Calculated properties

r²SCAN+U gives F₅FeGa in No. 12 a V/N of 13 Å3/atom. r²SCAN+rVV10 predicts that Li₃Lu₃Pb₂Te₈(101) in No. 10 has an E_surf of 0.3 J m⁻².